formula, system, functional, remark, "E_t − E_V (+2/+1, ML WS2) [eV]", adiabatic (+2/+1) trap level below the monolayer WS2 conduction band [eV], +2/+1 CTL referenced to the VBM of amorphous HfO2 [eV], "E_C − E_t (+2/+1, a-HfO2) [eV]"
S_O defect near the amorphous HfO2/1L WS2 interface, "3.0 Å into the amorphous HfO2 from interface 1, at a site bonded to 3 Hf", HSE06+D3(BJ), one site in one model; one charge is only metastable; includes a wider rearrangement of the stack; not converged with the cell's size; this method missed its lab check, 2.10, -0.03, 3.38, 2.18